First-principles data

We ran a collision-limit estimate on CCSD(T)//PBE0-D3(BJ) on the gas-phase reaction GaF3(SMe2) → GaF3 + Me2S (remark: not checked against measurements) and found that its upper bound on log10(k∞/s⁻¹) at 200 °C is 3.5, its upper bound on log10(k∞/s⁻¹) at 300 °C is 6.0 and its upper bound on log10(k∞/s⁻¹) at 400 °C is 7.7. When the gas-phase reaction ScCl3(NHMe2) → ScCl3 + HNMe2 is calculated with a collision-limit estimate on r2SCAN-D4//PBE0-D3(BJ) (remark: not checked against measurements), the upper bound on log10(k∞/s⁻¹) at 200 °C is -0.6, the upper bound on log10(k∞/s⁻¹) at 300 °C is 2.7 and the upper bound on log10(k∞/s⁻¹) at 400 °C is 5.0. When the gas-phase reaction BH3(OH2) → BH3 + H2O is calculated with a collision-limit estimate on r2SCAN-D4//PBE0-D3(BJ) (remark: not checked against measurements), the upper bound on log10(k∞/s⁻¹) at 200 °C is 10.1, the upper bound on log10(k∞/s⁻¹) at 300 °C is 11.2 and the upper bound on log10(k∞/s⁻¹) at 400 °C is 12.0. We ran a collision-limit estimate on PBE0-D3(BJ) on the gas-phase reaction Fe(CO)4(NMe3) → Fe(CO)3(NMe3) + CO (remark: not checked against measurements; a ground state's spin is unsure) and found that its upper bound on log10(k∞/s⁻¹) at 200 °C is 7.7, its upper bound on log10(k∞/s⁻¹) at 300 °C is 9.8 and its upper bound on log10(k∞/s⁻¹) at 400 °C is 11.2. We ran a collision-limit estimate on ωB97M(2)//PBE0-D3(BJ) on the gas-phase reaction [BaMe2]2 → 2 BaMe2 (remark: not checked against measurements) and found that its upper bound on log10(k∞/s⁻¹) at 200 °C is -2.7, its upper bound on log10(k∞/s⁻¹) at 300 °C is 1.2 and its upper bound on log10(k∞/s⁻¹) at 400 °C is 3.9. We ran a collision-limit estimate on PBE0-D3(BJ) on the gas-phase reaction TaI5 → TaI4 + I (remark: not checked against measurements) and found that its upper bound on log10(k∞/s⁻¹) at 200 °C is -3.4, its upper bound on log10(k∞/s⁻¹) at 300 °C is 0.2 and its upper bound on log10(k∞/s⁻¹) at 400 °C is 2.7. When the gas-phase reaction NbF4Br → NbF4 + Br is calculated with a collision-limit estimate on CCSD(T)//PBE0-D3(BJ) (remark: not checked against measurements), the upper bound on log10(k∞/s⁻¹) at 200 °C is -14.3, the upper bound on log10(k∞/s⁻¹) at 300 °C is -8.9 and the upper bound on log10(k∞/s⁻¹) at 400 °C is -5.0. We ran a collision-limit estimate on PBE0-D3(BJ) on the gas-phase reaction CrO2H2 → CrO2H + H (remark: not checked against measurements) and found that its upper bound on log10(k∞/s⁻¹) at 200 °C is -4.9, its upper bound on log10(k∞/s⁻¹) at 300 °C is -1.0 and its upper bound on log10(k∞/s⁻¹) at 400 °C is 1.7. When the gas-phase reaction Al(MeCp)3 → Al(MeCp)2 + MeCp is calculated with a collision-limit estimate on r2SCAN-D4//PBE0-D3(BJ) (remark: not checked against measurements), the upper bound on log10(k∞/s⁻¹) at 200 °C is -6.5, the upper bound on log10(k∞/s⁻¹) at 300 °C is -1.7 and the upper bound on log10(k∞/s⁻¹) at 400 °C is 1.7. When the gas-phase reaction ScCl3(thf) → ScCl3 + THF (thf: tetrahydrofuran) is calculated with a collision-limit estimate on PBE0-D3(BJ) (remark: not checked against measurements), the upper bound on log10(k∞/s⁻¹) at 200 °C is 0.9, the upper bound on log10(k∞/s⁻¹) at 300 °C is 3.9 and the upper bound on log10(k∞/s⁻¹) at 400 °C is 6.0. We ran a collision-limit estimate on r2SCAN-D4//PBE0-D3(BJ) on the gas-phase reaction Cu(hfac)2(NHMe2) → Cu(hfac)2 + HNMe2 (hfac: hexafluoroacetylacetonato) (remark: not checked against measurements) and found that its upper bound on log10(k∞/s⁻¹) at 200 °C is 9.3, its upper bound on log10(k∞/s⁻¹) at 300 °C is 10.9 and its upper bound on log10(k∞/s⁻¹) at 400 °C is 12.0. We ran a collision-limit estimate on PBE0-D3(BJ) on the gas-phase reaction Hf(NMe2)2(OiPr)2 → Hf(NMe2)2(OiPr) + OiPr (remark: not checked against measurements) and found that its upper bound on log10(k∞/s⁻¹) at 200 °C is -34.1, its upper bound on log10(k∞/s⁻¹) at 300 °C is -24.7 and its upper bound on log10(k∞/s⁻¹) at 400 °C is -18.1.